Calculations on NiV (space group P2/m) (on the lattice of VRh) with vdW-DF3-opt1 yield a density of electronic states g(E) within roughly 0.4 eV on either side of the Fermi level of 1.360 states/eV per atom.
With r2SCAN-L, we obtain for Nb3B4 (space group Immm) a ΔH_f of -0.77 eV per atom.